First-principles data

r²SCAN predicts that orthorhombic Mg2CoGa3 (No. 63) has a Co quadrupolar coupling constant C_Q (absolute value) of 7.57 MHz and a highest pure quadrupole resonance frequency of cobalt of 1.55 MHz.
r²SCAN gives tetragonal ordered LaZn2In1.5Ga0.5 (No. 115) a Ga quadrupolar coupling constant C_Q (absolute value) of 27.1 MHz and a highest pure quadrupole resonance frequency of gallium of 13.6 MHz.